Calculated properties

CuAu-type In0.5Ga0.5P, -1% uniaxial strain parallel to [001] by DD-r2SCANH -> calculated E_gap 1.84 eV [experimental value: unstrained In0.5Ga0.5P (alloy, F-43m): band gap 1.9 eV (298 K, direct, random alloy (disordered Ga/In))]